Calculated properties

the layered Ruddlesden-Popper perovskite Ba5Zr4O13 (at zero stress) was studied in r2SCAN+rVV10 (remark: not checked against measurements), where its ΔE with respect to 4 BaZrO3 in the perovskite structure + 1 BaO in the rock-salt structure equals -179.3 meV per formula unit.